Simulation summary

| formula | symmetry | case | functional | remark | substitution energy E$_{sub}$ [eV] |
|---|---|---|---|---|---|
| Co$_{4}$IrNb | F$\bar{4}$3m, cubic | Ni substitutional on Co (Ni$_\text{Co}$), site fraction 1/16 | DFT (LDA) | doubtful: it includes the strain energy of another functional's geometry | -0.12 |